BLYP predicts that a thin (010)-oriented layer of TaMo (about 14 Å thick ({110} on the underlying cubic axes), with W for the outermost Ta) has a density of states within about 0.2 eV of the Fermi level of 0.679 states/eV per atom.